Relaxed structures from a DFT study of these cases:
- C on O's site with added H near the interface of amorphous SiO2 on amorphous InGaZnO4 (model 2)
- C on O's site near the interface of amorphous SiO2 on amorphous InGaZnO4 (model 2)

They can include metastable forms and reference structures, such as a clean host or a free molecule. Learned potentials proposed many of the starting structures, and made any amorphous part.

A periodic cell (CGa20HIn20O149Si35Zn20, charge +4, net moment 1 μB), relaxed in HSE06:
246
Lattice="11 0 0 0 11 0 0 0 26.7144" pbc="T T T"
Zn 8.835 1.051 0.009
O 1.232 6.909 0.008
O 3.557 8.995 0.187
In 10.918 9.174 0.191
Zn 10.621 3.235 0.262
O 7.26 3.749 0.37
Zn 5.647 10.951 0.53
O 6.629 6.788 0.8
O 6.678 9.373 0.911
Ga 2.539 10.442 1.02
O 9.54 10.553 0.996
Zn 0.272 5.793 1.335
Zn 2.624 7.577 1.37
O 9.429 2.292 1.51
Zn 2.252 2.554 1.562
O 4.193 0.121 1.694
O 0.769 3.934 1.713
O 3.847 6.177 1.762
O 1.373 9.117 1.773
O 1.554 0.791 1.936
O 9.147 5.516 1.883
O 9.895 8.221 2.191
Zn 10.462 0.837 2.338
In 8.212 9.625 2.407
In 8.392 3.601 2.626
In 5.51 6.991 2.598
O 1.299 6.629 2.87
O 5.634 4.562 3.048
C 6.284 3.545 3.083
Ga 9.07 6.838 3.194
H 5.725 2.584 3.253
O 2.813 3.283 3.289
Ga 4.692 10.332 3.317
In 2.95 5.36 3.429
O 7.386 7.654 3.421
Ga 0.478 8.273 3.408
O 4.099 8.605 3.362
O 8.897 0.105 3.658
O 6.471 10.34 3.737
In 0.529 3.572 3.809
Zn 1.81 0.359 3.853
O 0.326 1.586 4.104
O 9.575 4.017 4.303
O 3.672 0.409 4.443
O 4.512 6.363 4.5
O 0.711 9.812 4.511
Zn 3.946 2.338 4.594
O 10.227 7.243 4.566
Ga 7.485 0.301 5.081
Zn 10.223 0.304 5.087
Zn 6.812 8.527 5.15
Ga 3.7 7.943 5.192
O 1.494 4.843 5.259
O 4.26 3.892 5.698
O 1.929 7.828 5.657
O 6.011 1.223 5.933
O 8.746 1.448 5.903
Ga 5.322 5.414 5.954
O 4.952 9.094 5.968
O 8.127 9.662 6.016
In 0.244 6.448 6.218
In 9.212 3.457 6.329
O 6.905 4.405 6.331
O 6.601 6.92 6.292
O 2.55 1.968 6.387
Ga 2.553 3.837 6.43
Ga 1.12 9.465 6.392
In 4.322 0.119 6.534
O 0.027 0.062 6.865
O 9.526 5.413 6.949
O 4.116 6.484 7.056
Zn 6.355 2.72 7.239
Ga 7.774 5.901 7.305
O 2.621 10.1 7.276
Ga 1.048 1.474 7.398
O 0.08 3.077 7.364
O 10.857 8.43 7.425
Ga 9.006 8.963 7.515
Zn 5.452 7.886 7.563
Zn 8.903 0.841 7.763
O 8.184 2.612 8.156
O 2.635 4.241 8.206
O 1.035 6.21 8.239
O 8.376 7.465 8.368
Ga 2.977 6.165 8.467
O 4.505 0.677 8.576
O 8.563 10.261 8.735
Zn 0.565 4.36 8.793
Zn 3.423 2.522 8.877
O 5.452 3.159 8.922
O 7.221 5.373 9.043
O 1.737 1.432 9.099
O 5.374 8.857 9.115
Ga 0.643 7.914 9.239
In 3.489 9.854 9.194
O 2.568 7.857 9.451
O 4.248 5.905 9.838
Ga 8.617 2.857 9.915
Ga 5.699 4.728 9.883
Ga 8.744 6.234 9.86
O 9.964 1.553 9.999
O 0.463 9.622 10.095
Zn 9.781 10.582 10.215
O 9.443 4.48 10.301
In 5.387 1.447 10.381
O 10.39 7.136 10.408
Ga 0.697 1.93 10.497
In 6.867 8.926 10.497
O 3.794 2.721 10.833
O 1.047 3.776 10.769
O 7.366 2.174 11.117
O 3.432 10.647 11.082
Ga 3.808 7.091 11.224
O 7.892 7.168 11.223
O 6.027 10.71 11.331
Ga 2.754 3.916 11.649
O 8.595 9.788 11.585
O 5.971 4.795 11.704
In 1.558 10.121 11.77
Zn 10.511 4.511 11.945
O 5.376 7.942 11.941
O 0.814 1.089 12.101
O 3.007 5.682 12.246
O 2.761 8.288 12.227
In 9.582 8.078 12.323
O 10.867 6.337 12.527
In 7.473 0.411 12.601
Zn 6.896 3.422 12.683
In 6.73 6.386 12.834
In 4.363 9.734 12.778
Zn 1.557 7.083 13.163
O 0.326 8.968 13.309
O 2.522 3.417 13.392
O 6.127 1.924 13.543
O 8.095 4.719 13.543
O 10.364 3.512 13.643
O 8.984 0.73 13.835
O 2.405 10.462 13.789
In 0.933 2.079 13.904
O 8.254 7.486 13.877
O 5.661 10.548 14.139
In 3.426 5.014 14.311
O 5.244 6.165 14.377
Si 1.116 9.822 14.505
Si 9.163 4.097 14.621
Si 5.588 1.039 14.804
O 0.137 0.035 14.962
O 2.127 6.502 15.017
Si 9.496 10.976 15.139
O 4.109 1.487 15.267
O 8.925 9.487 15.257
O 8.34 2.991 15.444
Si 8.164 8.086 15.39
O 4.005 8.185 15.576
O 1.616 2.443 15.728
O 9.816 5.079 15.74
Si 5.274 7.181 15.682
O 6.577 8.097 15.718
O 1.427 8.893 15.764
Si 2.504 7.734 16.047
O 6.59 1.166 16.067
Si 3.122 2.364 16.189
O 3.834 3.937 16.165
O 9.168 0.741 16.502
Si 7.992 1.838 16.521
O 8.853 7.278 16.573
O 5.072 6.168 16.917
Si 9.355 5.846 17.111
Si 4.628 4.704 17.432
O 2.531 7.446 17.607
O 3.116 1.887 17.706
O 5.89 3.832 17.828
O 8.165 5.059 17.852
O 7.992 2.413 18.012
O 10.505 6.125 18.195
O 0.709 0.738 18.474
Si 7.37 3.812 18.492
O 3.606 4.814 18.64
Si 1.986 1.715 18.847
Si 2.537 7.889 19.172
O 1.386 3.145 19.288
O 9.829 9.728 19.329
O 2.933 9.432 19.397
Si 10.824 10.999 19.629
Si 10.829 6.521 19.739
O 1.089 7.516 19.743
O 2.861 1.025 20.026
O 3.602 7.028 20.001
O 7.342 3.836 20.089
Si 3.765 5.442 20.135
O 9.883 1.073 20.419
O 0.12 5.131 20.525
O 9.679 7.379 20.502
Si 2.533 10.528 20.531
Si 1.249 3.98 20.662
O 5.239 5.246 20.675
Si 9.28 8.937 20.675
O 0.939 10.452 20.683
O 2.648 4.715 21.033
O 7.699 8.967 21.081
Si 6.458 4.434 21.298
O 0.946 2.888 21.812
Si 9.368 0.529 21.859
O 9.807 9.924 21.917
O 7.755 0.453 22.039
O 3.211 10.294 21.955
O 7.349 5.478 22.118
O 5.822 3.239 22.177
Si 7.259 9.917 22.34
O 5.676 9.751 22.455
O 10.017 1.479 22.991
Si 4.384 10.513 23.008
Si 0.432 2.239 23.168
O 4.795 1.044 23.281
O 9.539 4.892 23.396
Si 8.201 5.825 23.419
O 8.857 7.315 23.441
Si 5.24 2.567 23.493
O 1.414 1.177 23.935
O 7.851 9.622 23.856
O 3.891 3.29 24.101
O 0.413 3.422 24.281
O 0.881 5.968 24.308
O 3.898 9.877 24.426
Si 10.719 4.854 24.456
Si 8.869 8.537 24.483
O 6.382 2.73 24.643
O 7.344 5.585 24.741
O 3.116 7.317 24.901
O 10.294 9.024 25.007
Si 2.01 6.266 25.422
Si 3.983 8.595 25.385
Si 1.199 1.12 25.535
O 5.561 8.213 25.476
Si 3.418 3.42 25.622
O 2.719 4.852 25.883
O 8.183 7.991 25.924
O 10.719 1.558 26.022
O 10.142 4.897 26.021
O 2.322 2.263 26.185
Si 6.297 2.778 26.249
O 1.535 10.671 26.165
O 4.7 3.071 26.603
In 8.125 5.543 26.583
Si 6.704 8.109 26.581
O 6.838 1.279 26.704

A periodic cell (CGa20In20O149Si35Zn20, charge +6), relaxed in r2SCAN:
245
Lattice="11 0 0 0 11 0 0 0 26.7144" pbc="T T T"
O 0.168 2.114 0.147
In 0.036 9.042 0.056
O 7.403 3.864 0.206
O 3.557 8.935 0.168
Zn 5.744 0.062 0.498
Zn 8.606 1.211 0.461
O 6.944 9.578 0.601
Zn 0.041 3.978 0.837
O 6.904 6.957 0.935
O 9.751 10.768 0.924
Zn 2.655 7.381 1.136
Ga 2.786 10.399 1.185
O 9.757 8.008 1.476
Zn 2.98 2.54 1.638
Zn 0.261 0.761 1.719
O 3.982 6.085 1.7
O 9.545 5.051 1.897
O 1.43 9.285 1.857
O 4.534 10.745 1.873
In 6.569 3.357 2.059
In 8.448 9.452 2.096
O 8.192 2.095 2.186
O 2.175 0.899 2.324
O 1.549 3.843 2.34
O 4.669 2.838 2.507
Zn 10.644 6.682 2.469
In 5.627 6.898 2.598
O 1.504 6.834 2.848
In 2.873 5.278 3.289
O 6.426 8.77 3.35
O 10.832 1.448 3.532
O 6.923 4.989 3.456
Ga 4.849 9.888 3.502
Ga 8.838 5.072 3.645
Ga 1.683 8.541 3.598
Ga 8.995 1.504 3.692
O 3.56 8.584 3.682
O 8.718 10.632 3.735
Zn 2.06 0.547 4.24
In 0.54 3.266 4.159
Zn 4.721 1.989 4.252
O 4.529 6.213 4.375
O 9.993 6.326 4.366
O 9.418 3.518 4.513
O 4.092 0.21 4.634
O 6.674 1.545 4.576
O 0.905 9.946 4.651
O 4.38 3.72 5.08
O 1.661 4.762 5.153
Ga 5.821 4.998 5.171
Zn 7.09 8.421 5.244
Zn 9.898 10.146 5.159
Ga 3.792 7.617 5.439
O 1.857 7.728 5.526
C 7.269 1.029 5.566
O 8.565 1.33 5.682
O 1.845 2.038 5.65
O 6.758 6.532 5.794
O 5.178 8.899 5.859
Ga 2.881 3.6 6.129
In 0.188 6.342 6.147
O 8.756 8.863 6.055
O 6.804 0.27 6.452
O 6.866 4.06 6.517
Ga 1.185 9.42 6.465
In 8.99 3.464 6.631
In 4.644 10.761 6.729
O 10.809 0.053 6.84
O 9.345 5.502 7.143
O 4.082 6.751 7.098
Ga 0.852 1.524 7.26
O 4.54 1.721 7.296
Ga 7.495 5.863 7.334
O 2.673 10.059 7.29
O 10.915 3.12 7.396
O 0.043 8.299 7.399
Zn 5.509 7.94 7.649
Zn 8.982 0.497 7.719
Zn 6.209 2.603 7.758
Ga 9.065 8.449 7.844
O 2.969 4.098 7.852
O 8.163 2.245 8.227
O 1.091 5.997 8.206
O 7.348 7.631 8.283
Ga 3.029 5.933 8.351
O 5.175 9.54 8.725
O 1.829 1.37 8.819
Zn 3.544 2.481 8.814
O 8.598 9.976 8.828
Zn 0.213 4.386 8.878
O 7.182 5.161 9.076
Ga 0.642 7.693 9.18
O 9.806 7.33 9.339
In 3.125 9.716 9.291
O 2.582 7.631 9.526
O 5.557 2.849 9.594
O 10.216 1.39 9.829
O 4.215 5.686 9.813
Ga 8.638 6.005 9.925
Ga 8.789 2.587 9.973
O 0.71 9.466 10.05
Ga 5.705 4.618 10.088
O 9.525 4.356 10.194
In 6.911 8.993 10.178
Zn 9.984 10.446 10.171
Ga 0.974 1.898 10.391
O 1 3.792 10.682
O 3.281 2.52 10.793
Ga 3.714 7.045 11.108
O 3.479 10.724 11.075
In 5.034 1.473 11.201
O 7.947 7.08 11.236
O 6.117 10.657 11.317
O 7.744 2.116 11.373
O 8.758 9.703 11.533
Ga 2.64 4.003 11.626
O 5.377 7.905 11.589
O 5.937 4.692 11.884
In 1.568 10.11 11.899
O 0.843 1.086 12.029
Zn 10.573 4.638 11.96
O 10.96 6.518 12.089
O 2.962 5.725 12.221
O 2.812 8.317 12.238
In 9.566 8.001 12.45
In 7.683 0.279 12.498
In 4.457 9.571 12.749
Zn 7.121 3.364 12.763
In 6.714 6.387 12.824
O 5.795 1.95 13.241
Zn 1.476 7.093 13.155
O 2.562 3.44 13.363
O 0.339 8.976 13.389
O 8.212 4.788 13.488
O 10.478 3.606 13.612
O 2.394 10.5 13.85
O 9.002 0.822 13.851
In 0.965 2.076 13.868
O 8.172 7.493 13.93
O 5.635 10.564 14.085
In 3.427 5.06 14.317
O 5.214 6.311 14.33
Si 9.281 4.19 14.598
Si 1.113 9.857 14.596
Si 5.472 1.088 14.654
O 0.119 0.078 15.004
O 2.124 6.566 15.001
Si 9.478 0.02 15.153
O 4.03 1.503 15.236
O 8.892 9.531 15.172
O 8.442 3.063 15.37
Si 8.148 8.133 15.442
O 3.987 8.27 15.587
O 1.567 2.487 15.714
O 9.891 5.188 15.718
Si 5.252 7.258 15.701
O 6.573 1.38 15.79
O 6.572 8.15 15.81
O 1.405 8.936 15.858
Si 2.499 7.773 16.081
Si 3.07 2.393 16.198
O 3.793 3.964 16.161
Si 7.965 1.932 16.426
O 9.064 0.756 16.502
O 8.936 7.376 16.596
O 5.013 6.189 16.875
Si 9.37 5.901 17.109
Si 4.561 4.745 17.446
O 2.559 7.453 17.633
O 3.079 1.931 17.719
O 8.081 5.123 17.68
O 7.914 2.485 17.919
O 5.82 3.88 17.859
O 10.456 6.047 18.274
Si 7.338 3.897 18.427
O 0.715 0.752 18.517
O 3.54 4.872 18.653
Si 1.997 1.72 18.911
Si 2.509 7.906 19.205
O 1.396 3.128 19.415
O 2.931 9.441 19.445
O 9.841 9.745 19.367
Si 10.834 0.015 19.679
O 1.033 7.56 19.716
Si 10.825 6.504 19.802
O 7.434 3.975 20.023
O 2.899 1.013 20.063
O 3.53 7.044 20.083
Si 3.779 5.468 20.162
O 9.919 1.088 20.506
O 9.655 7.365 20.536
O 0.209 5.156 20.634
O 5.314 5.369 20.572
Si 2.537 10.526 20.593
Si 9.28 8.936 20.698
O 0.942 10.466 20.739
Si 1.314 3.973 20.79
O 2.753 4.668 21.113
O 7.688 9.011 21.06
Si 6.478 4.487 21.222
Si 9.422 0.52 21.945
O 5.712 3.238 21.921
O 1.031 2.898 21.984
O 9.812 9.893 21.972
O 7.804 0.487 22.113
O 3.153 10.294 22.058
O 7.316 5.385 22.245
Si 7.25 9.954 22.324
O 5.659 9.873 22.401
Si 4.383 10.597 23.028
O 10.101 1.429 23.104
O 4.686 1.161 23.241
Si 0.481 2.236 23.331
Si 5.188 2.672 23.306
O 8.918 7.257 23.393
O 9.576 4.815 23.459
Si 8.246 5.767 23.487
O 7.798 9.546 23.826
O 3.918 3.488 23.989
O 0.908 6.025 24.14
O 1.382 1.242 24.289
O 6.451 2.85 24.348
O 0.457 3.427 24.445
Si 8.937 8.539 24.371
Si 10.795 4.888 24.481
O 4.084 10.011 24.532
O 3.164 7.472 24.667
O 7.488 5.553 24.887
O 10.336 9.126 24.876
Si 2.009 6.482 25.221
Si 4.063 8.629 25.353
Si 3.544 3.733 25.526
O 5.589 8.085 25.529
O 2.736 5.099 25.798
O 8.285 7.937 25.813
Si 1.378 1.484 25.888
Si 6.406 3.026 25.924
O 10.366 5.066 26.067
O 2.68 2.494 26.291
O 4.931 3.575 26.391
O 1.63 0.004 26.54
O 1.29 7.22 26.494
Si 6.842 8.156 26.505
O 6.729 1.51 26.566
In 8.471 5.727 26.686

A periodic cell (CGa20In20O149Si35Zn20, charge +4), relaxed in r2SCAN:
245
Lattice="11 0 0 0 11 0 0 0 26.7144" pbc="T T T"
O 6.83 1.438 0.013
O 3.335 9.001 0.111
Zn 8.768 0.963 0.269
O 7.029 3.969 0.341
O 6.921 9.662 0.683
Zn 5.732 0.137 0.813
Zn 10.085 3.455 0.82
O 9.647 10.328 0.778
O 6.903 7.147 0.926
O 9.806 7.585 0.932
Zn 2.603 7.54 1.243
Ga 2.589 10.455 1.156
Zn 0.033 6.127 1.421
Zn 2.028 2.673 1.559
O 3.963 6.284 1.725
O 0.683 4.12 1.79
O 9.148 5.123 1.847
O 1.307 9.227 1.921
O 4.281 10.822 1.9
O 8.752 2.28 1.996
In 8.556 8.95 2.036
Zn 0.023 10.851 2.046
O 1.669 0.862 2.247
In 6.753 3.269 2.348
In 5.639 7.021 2.626
O 1.332 6.742 2.933
O 2.884 3.335 3.185
In 2.977 5.424 3.34
O 6.231 8.902 3.34
O 9.47 10.653 3.357
Ga 9.272 1.481 3.543
O 6.823 5.348 3.545
Ga 8.676 5.818 3.467
Ga 4.755 10.066 3.65
Zn 4.606 2.466 3.738
O 8.675 7.633 3.685
Ga 1.521 8.51 3.684
In 0.451 3.882 3.828
O 3.384 8.743 3.764
O 6.784 0.436 4.208
Zn 1.882 0.916 4.252
O 10.897 1.969 4.299
O 3.984 0.635 4.428
O 4.504 6.401 4.476
O 9.771 4.833 4.646
O 0.925 10.067 4.724
Zn 7.334 8.482 4.957
O 8.217 1.867 5.12
C 7.061 1.171 5.165
O 1.714 4.88 5.234
Ga 5.87 5.263 5.242
Zn 9.978 10.347 5.187
O 4.665 3.774 5.324
Ga 3.703 7.874 5.469
O 1.673 7.788 5.577
O 4.99 9.31 5.804
O 2.36 1.942 6.047
Ga 2.975 3.742 6.092
O 6.683 6.909 6.115
O 8.616 9.389 6.082
O 6.32 1.336 6.207
In 9.236 3.669 6.413
O 7.175 4.398 6.374
In 0.428 6.273 6.424
In 4.282 0.245 6.481
Ga 1.119 9.517 6.562
O 10.853 0.246 6.891
O 3.99 6.991 7.071
O 9.585 5.65 7.245
Ga 0.97 1.703 7.275
O 2.665 10.053 7.296
O 0.071 3.322 7.364
Ga 7.726 6.017 7.389
Zn 5.642 8.082 7.363
Zn 6.509 2.887 7.472
O 10.972 8.403 7.581
O 3.115 4.227 7.833
Ga 9.118 8.858 7.758
Zn 9.318 0.771 8.044
O 8.395 2.479 8.068
O 1.234 6.095 8.377
Ga 3.151 6.082 8.406
O 4.489 0.755 8.49
O 8.095 7.548 8.513
Zn 3.493 2.6 8.841
O 1.755 1.59 8.925
O 8.652 10.201 8.903
Zn 0.305 4.475 9.015
O 5.516 8.95 8.986
O 5.597 3.099 9.089
O 7.338 5.216 9.065
In 3.611 9.815 9.182
Ga 0.782 7.895 9.374
O 2.691 7.835 9.603
O 4.356 5.867 9.802
O 10.066 1.483 9.939
Ga 8.699 2.799 9.929
Ga 8.812 6.186 9.878
Ga 5.787 4.708 9.989
O 0.628 9.667 10.093
O 10.355 7.183 10.242
O 9.608 4.42 10.25
Ga 0.818 1.935 10.45
In 7.009 8.846 10.418
Zn 9.9 10.487 10.422
In 5.351 1.369 10.476
O 3.737 2.665 10.794
O 1.112 3.786 10.781
O 7.467 2.142 11.125
O 3.568 10.679 11.063
Ga 3.804 7.105 11.186
O 7.947 7.042 11.263
O 6.142 10.638 11.3
Ga 2.815 3.928 11.667
O 8.691 9.658 11.68
O 5.976 4.724 11.799
O 5.431 7.907 11.841
In 1.68 10.121 11.815
O 0.887 1.088 12.045
Zn 10.651 4.612 12.051
O 3.077 5.688 12.223
O 2.842 8.295 12.334
In 9.694 7.891 12.389
In 7.542 0.305 12.636
Zn 7.015 3.365 12.721
O 10.921 6.295 12.821
In 4.471 9.666 12.785
In 6.758 6.365 12.876
Zn 1.562 7.087 13.25
O 0.397 9.033 13.321
O 2.603 3.41 13.401
O 6.136 1.873 13.492
O 8.177 4.713 13.517
O 10.403 3.431 13.643
O 9.05 0.721 13.845
O 2.476 10.538 13.819
In 1 2.046 13.895
O 8.228 7.508 13.922
O 5.744 10.507 14.15
In 3.486 5.041 14.316
O 5.291 6.227 14.423
Si 1.19 9.856 14.527
Si 9.226 4.069 14.613
Si 5.626 1.017 14.797
O 0.202 0.065 14.997
O 2.224 6.513 15.092
Si 9.56 10.977 15.164
O 4.153 1.462 15.287
O 8.994 9.487 15.315
O 8.323 2.992 15.409
Si 8.219 8.086 15.443
O 1.66 2.452 15.726
O 4.073 8.239 15.666
O 9.864 5.009 15.773
Si 5.328 7.214 15.758
O 6.646 8.108 15.848
O 1.498 8.923 15.786
O 6.633 1.149 16.053
Si 2.568 7.761 16.106
Si 3.166 2.369 16.191
O 3.894 3.933 16.157
O 9.22 0.773 16.511
Si 8.021 1.849 16.512
O 8.956 7.251 16.584
O 5.09 6.171 16.967
Si 9.399 5.798 17.125
Si 4.626 4.704 17.459
O 3.131 1.94 17.728
O 2.545 7.476 17.67
O 5.875 3.829 17.897
O 8.163 5.065 17.868
O 8.002 2.425 18.003
O 10.557 6.015 18.218
O 0.715 0.733 18.379
Si 7.376 3.813 18.516
O 3.543 4.806 18.623
Si 1.964 1.722 18.827
Si 2.511 7.87 19.245
O 9.796 9.72 19.162
O 1.309 3.111 19.334
Si 10.774 0 19.496
O 2.927 9.402 19.512
Si 10.809 6.475 19.76
O 1.047 7.503 19.789
O 2.813 1.017 20.019
O 7.361 3.806 20.124
Si 3.722 5.385 20.14
O 3.544 6.975 20.081
O 9.826 1.085 20.268
O 9.592 7.363 20.387
Si 9.178 8.928 20.482
O 0.105 5.113 20.613
O 5.228 5.199 20.605
O 0.836 10.456 20.606
Si 2.435 10.543 20.555
Si 1.208 3.921 20.731
O 7.568 8.995 20.782
O 2.643 4.619 21.062
Si 6.383 4.343 21.293
O 7.614 0.489 21.746
Si 9.241 0.534 21.68
O 9.653 9.917 21.745
O 0.919 2.817 21.898
Si 7.077 9.957 22.016
O 5.63 3.137 22.076
O 5.481 9.818 22.122
O 2.979 10.407 22.055
O 7.187 5.302 22.277
O 9.856 1.443 22.871
Si 4.292 10.507 22.952
Si 0.271 2.152 23.204
O 8.676 7.306 23.217
O 4.774 0.989 23.361
O 9.479 4.898 23.449
Si 5.122 2.543 23.457
Si 8.119 5.799 23.472
O 7.634 9.642 23.531
O 3.745 3.218 24.087
Si 8.728 8.622 24.14
O 1.072 1.067 24.156
O 0.249 3.312 24.338
O 0.839 5.862 24.307
O 3.913 9.8 24.362
Si 10.638 4.777 24.528
O 10.197 9.143 24.531
O 6.302 2.835 24.56
O 3.094 7.275 24.808
O 7.387 5.658 24.886
Si 1.997 6.226 25.359
Si 3.913 8.564 25.362
Si 3.319 3.387 25.623
O 5.45 8.141 25.61
O 8.094 8.183 25.616
Si 0.951 1.237 25.764
O 2.713 4.856 25.907
O 10.12 4.866 26.084
Si 6.225 2.882 26.157
O 2.193 2.308 26.268
In 10.893 8.896 26.401
O 1.344 10.788 26.435
O 10.577 1.772 26.498
Si 6.757 8.328 26.483
O 4.62 3.017 26.56
O 1.26 6.982 26.629
In 8.288 5.8 26.694

A periodic cell (CGa20In20O149Si35Zn20, charge -2), relaxed in r2SCAN:
245
Lattice="11 0 0 0 11 0 0 0 26.7144" pbc="T T T"
In 0.041 9 0.048
In 8.419 5.889 0.123
O 3.476 8.989 0.118
Zn 9.044 1.131 0.195
O 7.357 3.984 0.35
Zn 10.705 3.528 0.564
O 6.72 7.049 0.766
O 6.82 9.65 0.947
O 9.777 10.495 0.932
Ga 2.595 10.498 1.108
O 9.743 7.701 1.204
Zn 2.689 7.518 1.251
Zn 6.144 0.591 1.433
Zn 2.298 2.564 1.721
O 3.987 6.193 1.728
O 9.665 2.397 1.792
O 1.451 9.158 1.804
O 4.265 10.938 1.766
O 1 4.128 1.968
O 1.613 0.834 2.124
O 9.054 5.269 2.099
In 8.503 9.158 2.217
Zn 10.586 0.66 2.414
Zn 10.715 6.498 2.358
In 7.843 3.368 2.474
In 5.742 6.688 2.629
O 1.5 6.826 2.937
C 6.512 1.818 2.973
O 3.322 3.244 3.148
In 2.836 5.23 3.237
O 7.531 7.607 3.46
Ga 4.608 10.249 3.451
O 9.068 10.684 3.508
Ga 1.656 8.579 3.635
In 0.017 3.532 3.703
O 6.746 5.101 3.687
O 3.554 8.724 3.733
Ga 8.501 5.913 3.848
Zn 4.893 2.381 3.884
O 6.381 10.055 3.88
Ga 7.463 0.657 4.148
Zn 1.935 0.81 4.214
O 0.18 1.601 4.292
O 9.168 4.058 4.432
O 10.084 6.705 4.402
O 3.822 0.555 4.502
O 4.422 6.241 4.455
O 0.927 9.976 4.631
O 1.502 4.604 5.101
Zn 10.087 0.051 5.167
Zn 6.891 8.633 5.157
Ga 5.728 5.106 5.331
Ga 3.716 7.702 5.482
O 8.561 1.246 5.602
O 4.572 3.614 5.587
O 1.787 7.741 5.566
Ga 2.776 3.562 6.092
In 0.267 6.26 6.074
O 4.996 8.981 6.057
O 8.331 9.506 6.134
O 6.636 6.716 6.172
O 2.382 1.753 6.353
In 8.99 3.159 6.36
O 7.037 4.206 6.441
In 4.235 0.072 6.518
O 6.075 0.952 6.463
Ga 1.082 9.436 6.465
O 10.965 10.922 6.954
O 9.552 5.286 7.134
O 3.951 6.645 7.075
Zn 7.761 0.302 7.21
Zn 6.106 2.684 7.288
Ga 7.732 5.762 7.338
O 2.65 9.861 7.309
Ga 0.867 1.446 7.412
O 10.832 2.958 7.411
Zn 5.541 7.719 7.528
O 10.881 8.282 7.485
Ga 9.072 8.803 7.602
O 2.798 4.045 7.88
O 8.052 2.24 8.123
O 1.065 6.055 8.211
Ga 2.955 5.856 8.358
O 8.216 7.375 8.395
Zn 10.91 4.498 8.571
O 4.326 0.597 8.665
O 8.364 10.099 8.8
Zn 3.293 2.433 8.857
O 1.585 1.406 9.121
O 5.394 3.045 9.051
O 7.166 5.237 9.105
O 5.395 8.669 9.13
Ga 0.66 7.774 9.235
In 3.529 9.679 9.189
O 2.556 7.741 9.607
Ga 8.582 2.693 9.784
Ga 8.703 6.162 9.833
Ga 5.628 4.629 9.941
O 4.108 5.696 9.851
Zn 9.849 10.573 9.976
O 0.478 9.536 10.071
O 9.484 4.373 10.151
O 9.903 1.494 10.275
O 10.337 7.029 10.28
In 7.068 8.968 10.268
In 5.254 1.317 10.431
Ga 0.649 1.99 10.552
O 3.644 2.588 10.861
O 1.03 3.782 10.924
O 7.338 2.179 11.103
Ga 3.662 7.075 11.136
O 3.496 10.551 11.101
O 7.876 7.132 11.195
O 6.12 10.617 11.338
O 8.756 9.744 11.527
Ga 2.747 3.894 11.669
In 1.565 10.098 11.75
O 5.867 4.737 11.788
Zn 10.575 4.702 11.893
O 5.26 7.826 11.919
O 0.901 1.079 12.127
In 9.665 7.952 12.24
O 2.945 5.676 12.254
O 2.682 8.252 12.33
In 7.71 0.439 12.373
Zn 6.908 3.385 12.675
In 6.682 6.419 12.769
In 4.408 9.627 12.773
O 10.743 6.293 12.904
Zn 1.443 7.021 13.173
O 0.281 9.072 13.325
O 6.215 1.806 13.493
O 2.656 3.395 13.457
O 8.08 4.735 13.533
O 10.352 3.464 13.627
O 8.157 7.593 13.844
O 2.436 10.497 13.828
O 8.989 0.743 13.87
In 0.979 2.111 13.885
In 3.496 5.09 14.244
O 5.564 10.451 14.251
O 5.309 6.208 14.446
Si 1.131 9.856 14.496
Si 9.181 4.103 14.572
Si 5.627 0.977 14.761
O 0.171 0.066 15.039
O 2.177 6.482 15.091
Si 9.531 0.001 15.159
O 4.184 1.563 15.24
O 8.297 3.05 15.445
Si 8.169 8.124 15.365
O 8.952 9.521 15.363
O 4.032 8.227 15.621
O 1.649 2.475 15.745
Si 5.313 7.239 15.727
O 9.858 5.025 15.753
O 6.611 8.155 15.838
O 1.434 8.901 15.764
Si 2.523 7.755 16.043
O 6.609 1.149 16.063
Si 3.181 2.436 16.128
O 3.886 4.012 16.161
O 9.201 0.812 16.513
Si 7.989 1.873 16.499
O 8.891 7.259 16.51
O 5.115 6.239 16.989
Si 9.401 5.847 17.073
Si 4.653 4.761 17.437
O 2.555 7.495 17.625
O 3.199 1.987 17.672
O 5.909 3.894 17.879
O 8.22 5.092 17.884
O 7.976 2.443 18.012
O 10.555 6.157 18.167
O 0.781 0.808 18.394
Si 7.401 3.856 18.517
O 3.632 4.863 18.658
Si 2.047 1.8 18.781
Si 2.57 7.94 19.177
O 9.895 9.793 19.237
O 1.426 3.211 19.266
O 2.996 9.481 19.4
Si 10.883 0.072 19.545
Si 10.862 6.564 19.714
O 1.116 7.577 19.755
O 2.921 1.101 19.958
O 3.626 7.078 20.024
O 7.392 3.915 20.124
Si 3.816 5.49 20.151
O 9.959 1.165 20.324
O 9.689 7.445 20.425
O 0.171 5.178 20.514
Si 2.589 10.618 20.498
Si 9.308 9.017 20.591
O 0.992 10.526 20.607
Si 1.296 4.01 20.673
O 5.304 5.332 20.677
O 7.719 9.092 20.949
O 2.698 4.751 21.044
Si 6.488 4.479 21.354
O 7.793 0.582 21.831
Si 9.418 0.623 21.768
O 1.017 2.88 21.787
O 9.855 10.013 21.802
O 3.245 10.455 21.929
O 5.763 3.26 22.119
Si 7.275 10.061 22.216
O 7.333 5.451 22.29
O 5.691 9.881 22.329
O 10.066 1.534 22.921
Si 4.421 10.607 23.013
Si 0.483 2.287 23.193
O 4.882 1.114 23.329
O 8.73 7.495 23.326
O 9.649 5.112 23.388
Si 5.285 2.659 23.532
Si 8.257 5.949 23.531
O 7.922 9.851 23.689
O 1.425 1.251 24.02
O 3.926 3.358 24.125
O 0.438 3.515 24.208
O 1.013 6.005 24.252
O 3.862 9.912 24.34
Si 8.874 8.725 24.388
Si 10.797 4.954 24.495
O 6.489 2.937 24.573
O 3.292 7.333 24.765
O 10.361 9.111 24.803
O 7.583 5.746 24.943
Si 2.128 6.369 25.373
Si 4.018 8.67 25.366
O 5.612 8.436 25.46
Si 1.257 1.27 25.66
Si 3.529 3.516 25.692
O 8.149 8.328 25.798
O 2.83 4.959 25.895
O 10.252 4.97 26.032
O 10.827 1.831 26.153
O 2.431 2.376 26.246
Si 6.494 2.922 26.214
O 1.592 10.811 26.246
O 7.111 1.446 26.576
O 4.87 3.168 26.561
O 1.357 7.13 26.568
Si 6.739 8.427 26.599
